Simulation summary

compound; system; functional; remark; quadrupole coupling C_Q of ¹⁷O [MHz]; field-gradient asymmetry η
InGaZnO4 quenched into the amorphous state at 270 K ps⁻¹; "O atom (bonded to 2 In, 1 Ga and 1 Zn; 3.12 Å from the defect) at interstitial H (charge -1; as a hydroxyl; nearest metals Zn at 2.3 Å, In at 2.5 Å, In at 2.6 Å, In at 2.7 Å and In at 2.9 Å)"; DFT (r2SCAN); "such values missed their lab check; a learned potential made the glass; metals trap two of the electrons, and in HSE06 such forms are almost never as stable as charge +1"; 2.30; 0.50